Simulation summary

TaVSi2As2 (P4mm), +3.6% biaxial strain in the (110) plane by DFT-LDA → theoretical electronic band gap 0.00 eV
InYAl2N4 (P3m1, trigonal), (0001)-plane biaxial strain: -1.5% by HSE → theoretical electronic band gap 2.42 eV